{"compound": "Ir₃ZnB₂", "space_group": "Pmma", "method": "DFT (r2SCAN)", "C_abs/V of a small sphere in water (400–700 nm) [μm²/μm³]": 13, "C_abs/V of a small sphere in water (700–1350 nm) [μm²/μm³]": 6.9}
{"compound": "CaRhPdSn₂", "space_group": "P4/nmm", "method": "DFT (r2SCAN)", "C_abs/V of a small sphere in water (400–700 nm) [μm²/μm³]": 27, "C_abs/V of a small sphere in water (700–1350 nm) [μm²/μm³]": 4.7}
{"compound": "Ba₂Mg₆CuZn", "space_group": "Fm3̄m", "method": "DFT (r2SCAN)", "C_abs/V of a small sphere in water (400–700 nm) [μm²/μm³]": 18, "C_abs/V of a small sphere in water (700–1350 nm) [μm²/μm³]": 4.9}
{"compound": "Pt₂AuIn₂", "space_group": "P4/mbm", "method": "DFT (r2SCAN)", "C_abs/V of a small sphere in water (400–700 nm) [μm²/μm³]": 22, "C_abs/V of a small sphere in water (700–1350 nm) [μm²/μm³]": 5.0}
{"compound": "ScNiRhIr", "space_group": "Pmmm", "method": "DFT (r2SCAN)", "C_abs/V of a small sphere in water (400–700 nm) [μm²/μm³]": 13, "C_abs/V of a small sphere in water (700–1350 nm) [μm²/μm³]": 3.1}
{"compound": "Nb₃W₂Mo₄", "space_group": "P3̄m1", "method": "DFT (r2SCAN)", "C_abs/V of a small sphere in water (400–700 nm) [μm²/μm³]": 11, "C_abs/V of a small sphere in water (700–1350 nm) [μm²/μm³]": 3.8}
{"compound": "Au₃In₂Ga", "space_group": "Cmcm", "method": "DFT (r2SCAN)", "C_abs/V of a small sphere in water (400–700 nm) [μm²/μm³]": 10, "C_abs/V of a small sphere in water (700–1350 nm) [μm²/μm³]": 3.1}
{"compound": "Ag₂As₃Se₆", "space_group": "C2/m", "method": "DFT (r2SCAN)", "C_abs/V of a small sphere in water (400–700 nm) [μm²/μm³]": 5.7, "C_abs/V of a small sphere in water (700–1350 nm) [μm²/μm³]": 2.5}
{"compound": "Ni3AuSi6", "space_group": "R-3m", "method": "DFT (r2SCAN)", "C_abs/V of a small sphere in water (400–700 nm) [μm²/μm³]": 11, "C_abs/V of a small sphere in water (700–1350 nm) [μm²/μm³]": 5.7}
{"compound": "Y₃ScRh₈", "space_group": "R3m", "method": "DFT (r2SCAN)", "C_abs/V of a small sphere in water (400–700 nm) [μm²/μm³]": 12, "C_abs/V of a small sphere in water (700–1350 nm) [μm²/μm³]": 2.9}
{"compound": "Hg₂SnI₂", "space_group": "Cmmm", "method": "r2SCAN+rVV10", "C_abs/V of a small sphere in water (400–700 nm) [μm²/μm³]": 20, "C_abs/V of a small sphere in water (700–1350 nm) [μm²/μm³]": 2.4}
{"compound": "PdPt", "space_group": "Pmmn", "method": "DFT (r2SCAN)", "C_abs/V of a small sphere in water (400–700 nm) [μm²/μm³]": 12, "C_abs/V of a small sphere in water (700–1350 nm) [μm²/μm³]": 2.4}
{"compound": "TaPd₁₂In₃", "space_group": "P4/mmm", "method": "DFT (r2SCAN)", "C_abs/V of a small sphere in water (400–700 nm) [μm²/μm³]": 13, "C_abs/V of a small sphere in water (700–1350 nm) [μm²/μm³]": 3.2}
{"compound": "PdPtCu₂", "space_group": "Fm3̄m", "method": "DFT (r2SCAN)", "C_abs/V of a small sphere in water (400–700 nm) [μm²/μm³]": 18, "C_abs/V of a small sphere in water (700–1350 nm) [μm²/μm³]": 5.2}
{"compound": "Sr₄Pt₂Zn₃", "space_group": "C2/m", "method": "DFT (r2SCAN)", "C_abs/V of a small sphere in water (400–700 nm) [μm²/μm³]": 33, "C_abs/V of a small sphere in water (700–1350 nm) [μm²/μm³]": 6.6}
{"compound": "SrLaAl₄", "space_group": "F4̄3m", "method": "DFT (r2SCAN)", "C_abs/V of a small sphere in water (400–700 nm) [μm²/μm³]": 15, "C_abs/V of a small sphere in water (700–1350 nm) [μm²/μm³]": 4.5}
{"compound": "Sc₆Bi₅Te", "space_group": "C2/m", "method": "r2SCAN+rVV10", "C_abs/V of a small sphere in water (400–700 nm) [μm²/μm³]": 12, "C_abs/V of a small sphere in water (700–1350 nm) [μm²/μm³]": 4.7}
{"compound": "La4Sb2AsTe", "space_group": "P2/m", "method": "r2SCAN+rVV10", "C_abs/V of a small sphere in water (400–700 nm) [μm²/μm³]": 11, "C_abs/V of a small sphere in water (700–1350 nm) [μm²/μm³]": 3.5}
{"compound": "epsilon-zirconium(II) hydride", "space_group": "I4/mmm", "method": "DFT (r2SCAN)", "C_abs/V of a small sphere in water (400–700 nm) [μm²/μm³]": 19, "C_abs/V of a small sphere in water (700–1350 nm) [μm²/μm³]": 5.9}
{"compound": "Ba₂RhIr₃Sn₄", "space_group": "P4̄m2", "method": "DFT (r2SCAN)", "C_abs/V of a small sphere in water (400–700 nm) [μm²/μm³]": 24, "C_abs/V of a small sphere in water (700–1350 nm) [μm²/μm³]": 5.9}
{"compound": "Sr₂Pd₆SnB", "space_group": "R3̄m", "method": "DFT (r2SCAN)", "C_abs/V of a small sphere in water (400–700 nm) [μm²/μm³]": 25, "C_abs/V of a small sphere in water (700–1350 nm) [μm²/μm³]": 8.6}
{"compound": "PdPtAl2", "space_group": "Fm-3m", "method": "DFT (r2SCAN)", "C_abs/V of a small sphere in water (400–700 nm) [μm²/μm³]": 31, "C_abs/V of a small sphere in water (700–1350 nm) [μm²/μm³]": 1.2}
{"compound": "Fe₂AlSi", "space_group": "Fm3̄m", "method": "DFT (r2SCAN)", "C_abs/V of a small sphere in water (400–700 nm) [μm²/μm³]": 14, "C_abs/V of a small sphere in water (700–1350 nm) [μm²/μm³]": 9.7}
{"compound": "FeRuRhGe", "space_group": "F-43m", "method": "DFT (r2SCAN)", "C_abs/V of a small sphere in water (400–700 nm) [μm²/μm³]": 9.1, "C_abs/V of a small sphere in water (700–1350 nm) [μm²/μm³]": 3.5}
{"compound": "Ba₂AgAl₂", "space_group": "C2/c", "method": "DFT (r2SCAN)", "C_abs/V of a small sphere in water (400–700 nm) [μm²/μm³]": 19, "C_abs/V of a small sphere in water (700–1350 nm) [μm²/μm³]": 5.7}
{"compound": "Cu₂Au₅In", "space_group": "I4/mmm", "method": "DFT (r2SCAN)", "C_abs/V of a small sphere in water (400–700 nm) [μm²/μm³]": 25, "C_abs/V of a small sphere in water (700–1350 nm) [μm²/μm³]": 1.9}
{"compound": "CaPt₅Si₃", "space_group": "Cmcm", "method": "DFT (r2SCAN)", "C_abs/V of a small sphere in water (400–700 nm) [μm²/μm³]": 18, "C_abs/V of a small sphere in water (700–1350 nm) [μm²/μm³]": 6.1}
{"compound": "DyCu₃Ga₂", "space_group": "P6/mmm", "method": "DFT (r2SCAN)", "C_abs/V of a small sphere in water (400–700 nm) [μm²/μm³]": 21, "C_abs/V of a small sphere in water (700–1350 nm) [μm²/μm³]": 6.2}
{"compound": "antiperovskite Co₃GaN", "method": "DFT (r2SCAN)", "C_abs/V of a small sphere in water (400–700 nm) [μm²/μm³]": 14, "C_abs/V of a small sphere in water (700–1350 nm) [μm²/μm³]": 3.9}
{"compound": "Ta₂IrS₆", "space_group": "C2/m", "method": "r2SCAN+rVV10", "C_abs/V of a small sphere in water (400–700 nm) [μm²/μm³]": 6.0, "C_abs/V of a small sphere in water (700–1350 nm) [μm²/μm³]": 4.5}
{"compound": "RhPd₃Zn₄", "space_group": "Pmmm", "method": "DFT (r2SCAN)", "C_abs/V of a small sphere in water (400–700 nm) [μm²/μm³]": 20, "C_abs/V of a small sphere in water (700–1350 nm) [μm²/μm³]": 6.0}
{"compound": "La₂Ir₃Al", "space_group": "R3̄m", "method": "DFT (r2SCAN)", "C_abs/V of a small sphere in water (400–700 nm) [μm²/μm³]": 12, "C_abs/V of a small sphere in water (700–1350 nm) [μm²/μm³]": 4.6}